Formula  Symmetry  Method  Splitting of the top two valence bands [eV]
Na1 P2 Rb2 Tl1  #72  r2SCAN+rVV10  0.15
Ge1 I2 Tb1 Tm1  #156  r2SCAN+rVV10  0.00
Cl6 Rb1 Sc1 Sr1  #163  r2SCAN+rVV10  0.00
C7H6F2  P21/c  r2SCAN+rVV10  0.00
As2 Bi1 Cs3 O8  #164  r2SCAN  0.34
Cd1 Cl6 K1 Y1  #163  r2SCAN+rVV10  0.00
Au1 La3 O6  #10  r2SCAN  0.15
RbLiAgBr3  P21/m  r2SCAN+rVV10  0.01
Hg2TeO3  Pma2  r2SCAN+rVV10  0.42
Cs3 La1 Se6 Tm2  #12  r2SCAN+rVV10  0.00
C12H11ClN4O2  #2  r2SCAN+rVV10  0.05
Cs1 F4 H2 Tl1  #97  r2SCAN  1.31
Cu1 O4 Ra2 Sc1  #123  r2SCAN  0.00
KLuBeF6  P21/m  r2SCAN  0.00
Rb3SmCl6  P21/c  r2SCAN+rVV10  0.00
O4 Pb3 Ra1  #190  r2SCAN  0.00
C28H18N6  #2  r2SCAN+rVV10  0.56
Au1 Cl5 S1  #14  r2SCAN+rVV10  0.00
C24H12B2N4O4  #2  r2SCAN+rVV10  0.18
C8H6BrNS  #19  r2SCAN+rVV10  0.00
Cl3 O12 Y1  #176  r2SCAN  0.00
Ba2 Bi1 O5 Rb1  #71  r2SCAN  0.04
O3 Sc1 Y1  #194  r2SCAN  0.26
As1 Ga3 Se1 Te2  #8  r2SCAN+rVV10  0.28